Within r2SCAN and PBEsol+U, BaFe2S3 (space group Pm, #6) is found to have an electronic contribution to the dielectric constant of 8.65, an index of refraction of 2.94, a refractive index anisotropy (Δn) of 0.941, an optical reflectivity at photon energies below E_g of 0.242 and a clamped-ion polarisability of 23.1 Å³ per formula unit.
MgAuGa2 (space group Cmcm, #63) was studied in DFT-r2SCAN, where its absolute value of the nuclear quadrupole coupling constant of gold equals 59.6 MHz and its highest ν_NQR(Au) equals 29.9 MHz.
A Sc interstitial (Sc_i) in YSc3O6 (space group P21/m, #11) (growth conditions most conducive to defect formation) was studied in r2SCAN with HSE06 band edges (remark: further charges may be stable), where its midgap formation energy equals -2.08 eV.
The 197Au Mössbauer resonance in Ti4CuAuN2 (space group P-6m2, #187) was studied in DFT-r2SCAN, where its QS(Au) equals -3.67 mm/s, its principal EFG component V_zz at the Au site equals -34.6 ×10²¹ V/m² and its EFG asymmetry parameter η at the Au site equals 0.00.
Nb2Mn3Ni (space group P63/mmc, #194) was studied in r2SCAN with spin–orbit coupling, where its μ_orb of Nb (spins ∥ c) equals -0.001 Bohr magnetons, its μ_orb of Mn (spins ∥ c) equals 0.004 Bohr magnetons, its m_L(Nb) with spins along the a direction equals 0.002 Bohr magnetons and its m_L(Mn) with spins along the a direction equals 0.005 Bohr magnetons.
TiVWMn (space group F-43m, #216) was studied in DFT-r2SCAN, where its average vanadium spin moment with its induced spin polarisation included equals 1.39 Bohr magnetons and its average manganese spin moment with its induced spin polarisation included equals 0.97 Bohr magnetons.
Ga2AsSb(001) contacted by YCu2 was studied in r2SCAN with HSE06 band edges (remark: this method failed its lab check), where its n-type barrier height equals -0.06 eV and its p-type barrier height equals 0.47 eV.
Within r2SCAN with HSE06 band edges, a substitutional W impurity at the Ta site (W_Ta) in Ba2LaTaO6 (space group C2/m, #12) (remark: further charges may be stable) is found to have a 0–0 transition energy for hole capture starting from charge state 0 of 4.04 eV.
Within r2SCAN with spin–orbit coupling, Mn3Pd3Au2 (space group Pmmm, #47) is found to have a μ_orb of Au (spins ∥ c) of 0.012 Bohr magnetons.
Within r2SCAN+U, La-326 (space group I4/mmm, #139) is found to have a principal EFG component V_zz at the Ni site of 9.03 ×10²¹ V/m², an EFG asymmetry parameter η at the Ni site of 0.00, an absolute value of the nuclear quadrupole coupling constant of nickel of 35.4 MHz and a highest ν_NQR(Ni) of 17.7 MHz.
Within AM05, inverse spinel NiFe2O4 (space group Imma) is found to have a magnetization M of 0.27 μ_B/atom. In the lab, NiFe2O4 (inverse spinel, Fd-3m) shows a saturation moment per atom of 0.329 μB (extrapolated to 0 K).
Ni2Rh5Pt (space group I4/mmm, #139) was studied in DFT-r2SCAN, where its EFG asymmetry parameter η at the Ni site equals 0.18, its principal EFG component V_zz at the Pt site equals -2.94 ×10²¹ V/m² and its EFG asymmetry parameter η at the Pt site equals 0.00.
O vacancy in SrV2O6 (space group C2/m) (site 4i at 0.02 0 0.68) was studied in r2SCAN with HSE06 band edges (remark: further charges may be stable; The perfect crystal gains by a distortion that a defect or a carrier set off in another calculation, so it is probably unstable at 0 K, and these numbers are for the undistorted form), where its no. of unpaired e⁻ (charge 0) equals 2.
The 197Au Mössbauer resonance in Ca2AuSn (space group Amm2, #38) was studied in DFT-r2SCAN, where its QS(Au) equals 4.04 mm/s, its principal EFG component V_zz at the Au site equals 38.1 ×10²¹ V/m² and its EFG asymmetry parameter η at the Au site equals 0.00.
Within r2SCAN+rVV10, NaBaAuSnS4 (space group I-4, #82) is found to have a principal EFG component V_zz at the Au site of 31.1 ×10²¹ V/m², an EFG asymmetry parameter η at the Au site of 0.00, an absolute value of the nuclear quadrupole coupling constant of gold of 411 MHz and a highest ν_NQR(Au) of 206 MHz.
P-type transport in AgCuIn2Se4 (space group I-42m, #121) was studied in HSE06 with spin–orbit coupling, where its Seebeck coefficient (1e+18 cm⁻³ doping, 600 K) equals 592 μV/K, its Seebeck coefficient (1e+19 cm⁻³ doping, 600 K) equals 411 μV/K, its Seebeck coefficient (1e+20 cm⁻³ doping, 600 K) equals 228 μV/K and its Seebeck coefficient (1e+21 cm⁻³ doping, 600 K) equals 101 μV/K.
Within DFT-r2SCAN, Li2PaSnSe4 (space group P2/m, #10) is found to have a minimum Pa–Se interatomic distance of 2.83 Å, a minimum Li–Se interatomic distance of 2.85 Å and a minimum Sn–Se interatomic distance of 2.98 Å.
Fe2AlB2 (space group Cmmm, #65) was studied in r2SCAN with spin–orbit coupling, where its m_L(Fe) with spins along the a direction equals 0.013 Bohr magnetons, its m_L(Al) with spins along the a direction equals -0.002 Bohr magnetons, its m_orb(Fe) for M ∥ b equals 0.009 Bohr magnetons and its m_orb(Al) for M ∥ b equals -0.001 Bohr magnetons.
Within r2SCAN with spin–orbit coupling, CoNi3Cu (space group R3m, #160) is found to have a magnetocrystalline anisotropy coefficient of 0.61 MJ/m³, a magnetocrystalline anisotropy (MCA) of 0.051 meV per magnetic atom, a magnetic anisotropy field H_K of 1.9 T, a magnetic hardness parameter κ of 1.09 and an upper bound on (BH)_max of 130 kJ/m³.
Co2PdPtGe2 (space group P4mm, #99) was studied in DFT-r2SCAN, where its principal EFG component V_zz at the Pt site equals -16.3 ×10²¹ V/m² and its EFG asymmetry parameter η at the Pt site equals 0.20.
MnNiPt6 (space group P4/mmm, #123) was studied in DFT-r2SCAN, where its principal EFG component V_zz at the Mn site equals -0.69 ×10²¹ V/m², its EFG asymmetry parameter η at the Mn site equals 0.73, its absolute value of the nuclear quadrupole coupling constant of manganese equals 5.47 MHz, its highest ν_NQR(Mn) equals 1.52 MHz, its principal EFG component V_zz at the Ni site equals -7.99 ×10²¹ V/m² and its EFG asymmetry parameter η at the Ni site equals 0.05.
Within r2SCAN with spin–orbit coupling, Mn2Pd3 (space group I4/mmm, #139) is found to have a μ_orb of Mn (spins ∥ c) of 0.013 Bohr magnetons and a Mn orbital moment for magnetization along [110] of 0.013 Bohr magnetons.
Fe3Al (space group Immm) was studied in r2SCAN with spin–orbit coupling, where its m_L(Al) with spins along the a direction equals -0.003 Bohr magnetons and its m_orb(Al) for M ∥ b equals -0.001 Bohr magnetons.
FrIrTeO6 (space group Imma, #74) was studied in DFT-r2SCAN, where its principal EFG component V_zz at the Ir site equals -30.9 ×10²¹ V/m², its EFG asymmetry parameter η at the Ir site equals 0.43, its absolute value of the nuclear quadrupole coupling constant of iridium equals 609 MHz and its highest ν_NQR(Ir) equals 314 MHz.
the ZnIn2S4 bilayer was studied in r2SCAN+rVV10 (remark: this method failed a lab check: work of separation), where its interlayer separation energy equals 0.289 J m-2.
Electrons in Bi4GeTe6S (space group P-3m1) was studied in r2SCAN with spin–orbit coupling (remark: The undoped crystal's own electrons and holes change the coefficient by 10 μV/K or more up to 10¹⁹ per cm³ at 300 K, up to 10¹⁹ at 600 K and up to 10²⁰ at 900 K, and the second set's often at heavier doping and lower temperature too. Those values hang on the gap, and on giving electrons and holes the same relaxation time. r2SCAN can close a real gap. HSE06 gives these bands a gap of 0.06 eV), where its Seebeck coefficient (1e+18 cm⁻³ doping, 900 K) equals -36 μV/K and its Seebeck coefficient (1e+19 cm⁻³ doping, 900 K) equals -52 μV/K.
A substitutional C impurity at the As site (C_As) in Ba3(BO3)As (space group P63/mmc, #194) was studied in r2SCAN with HSE06 band edges, where its E_ZPL (electron capture, initial charge 0) equals 0.93 eV, its relaxation energy E_rel (electron capture, initial charge 0) equals 0.52 eV, its average vibrational quantum for electron capture by a centre of charge 0 equals 26 meV, its lower bound on the HR factor for electron capture at charge 0 equals 20.1, its classical barrier for nonradiative electron capture in the 0 charge state equals 0.08 eV and its peak emission energy E_em for electron capture at charge 0 (if radiative) equals 0.41 eV.
Within r2SCAN+rVV10, niobium arsenide (001)/monoclinic HZO(001) [ferroelectric hafnia (100)] (remark: this method failed a lab check: work of separation) is found to have a work of interfacial separation of 1.61 J m-2.
CaIrSb (space group Pnma, #62) was studied in DFT-r2SCAN, where its absolute value of the nuclear quadrupole coupling constant of iridium equals 368 MHz and its highest ν_NQR(Ir) equals 185 MHz.
Within r2SCAN with spin–orbit coupling, YNi6Pt6 (space group Immm, #71) is found to have a magnetocrystalline anisotropy coefficient of 2.30 MJ/m³, a magnetocrystalline anisotropy (MCA) of 0.44 meV per magnetic atom, a magnetic anisotropy field H_K of 14 T, a magnetic hardness parameter κ of 4.16 and an upper bound on (BH)_max of 33 kJ/m³.
Ni5PtAl6 (space group Cmmm, #65) was studied in DFT-r2SCAN, where its principal EFG component V_zz at the Pt site equals 1.68 ×10²¹ V/m² and its EFG asymmetry parameter η at the Pt site equals 0.36.
Within r2SCAN with spin–orbit coupling, NbV2S6 (space group C2/m, #12) is found to have a m_L(Nb) with the spin axis along [0.14 0 1] of -0.004 Bohr magnetons and a m_L(V) with the spin axis along [0.14 0 1] of -0.022 Bohr magnetons.